crystal	case	method	remark	result
baddeleyite-type hafnium oxide	pair made of a substitutional Zr impurity at the Hf site and an O self-interstitial, charge +2, atom: Hf with 8 O at 2.04 to 2.27 Å, 2.3 Å from the defect	r2SCAN ΔSCF	such values missed their lab check, which had only other elements; the frozen core may make Hf's shifts 10 to 20% too large	binding-energy shift of the Hf 4f photoemission peak from its position in the defect-free material 0.73 eV; Hf 4f BE shift due to initial-state effects, relative to the perfect lattice 0.75 eV; ΔE_B(Hf 4f) due to final-state effects (vs. the pristine host) -0.02 eV
a-HfO2 on a-SiO2	Hf atom (bonded to 5 O at 1.90 to 2.14 Å; 2.4 Å from the defect's centre; 0.6 Å into the amorphous HfO2 from the interface) at an O vacancy (charge +2; 2.7 Å into the amorphous HfO2 from the interface) in a stack	r2SCAN ΔSCF on HSE06 geometries	atoms' shifts narrowly missed their lab check; one small model of the interface; includes a wider rearrangement of the stack; the frozen core made Hf's shifts 21% too large in test molecules	Hf 4f core-level shift (CLS) referenced to the same atom in the defect-free cell 0.68 eV